First-principles data

DFT-HSE06 predicts that a neutral O vacancy defect in CoIrLaO₆ (space group P312, no. 149) (27-atom host supercell, chemical potentials taken from the elemental phases) (remark: doubtful: it includes the strain energy of another functional's geometry) has a ΔE_f of 2.62 eV.
AM05 predicts that a neutral Ti vacancy defect in WTiP₂ (space group P3̄m1, no. 164) (36-atom host supercell, chemical potentials taken from the elemental phases) (remark: doubtful: it includes the strain energy of another functional's geometry) has a ΔE_f of 3.75 eV.